Simulation summary

amorphous InGaZnO4 quenched at 270 K/ps, Ga atom (bonded to 5 O at 1.82 to 2.15 Å), melt-quench model no. 6, without defects by LAK on r2SCAN geometries (remark: such values missed their lab check; a learned potential made the glass) -> quadrupole coupling C_Q of ⁷¹Ga -17.6 MHz